| compound | space group | method | remark | net magnetic moment [μB per atom] |
|---|---|---|---|---|
| RuO2 | Pbcn | DFT-r2SCAN | - | 0.0 |
| orthorhombic BeSiN2 | Pna21, no. 33 | r2SCAN+rVV10 | - | 0.0 |
| YbGe2As2 | R-3m, no. 166 | r2SCAN+D4 | - | 0.0 |
| KLiAgSbS4 | P31 | r2SCAN+rVV10 | - | 0.0 |
| Ti4Sb7Se17 | P-1 | r2SCAN+D4 | - | 0.0 |
| Ag2Au4Ga3Al3O12 | P2/m, no. 10 | DFT-HSE06 | - | 0.0 |
| Rb24La7ReO24 | Pm, no. 6 | r2SCANh | the magnetic order is undecided | 0.0 |
| Sr3O2(SO4) | Cmc21 | DFT-HSE06 | - | 0.0 |
| Th8Zn5Ga3Si10 | P3m1 | DFT-r2SCAN | - | 0.0 |
| Ti6TaRu7 | R-3, no. 148 | DFT-r2SCAN | - | 0.0 |
| Rb2Ba3Au18 | R-3m, no. 166 | r2SCAN+rVV10 | - | 0.0 |
| Si16O31 | P312, no. 149 | r2SCAN+rVV10 | - | 0.0 |
| Ti2NbN3 | P4/nmm, no. 129 | DFT-r2SCAN | - | 0.0 |
| La5Th3Ti4N14 | P4mm, no. 99 | DFT-r2SCAN | - | 0.0 |
| Cs6Ga13Al4Si4As13 | F-43m, no. 216 | r2SCAN+rVV10 | - | 0.0 |
| Sr2CrWO8 | I-4, no. 82 | DFT-r2SCAN | - | 0.0 |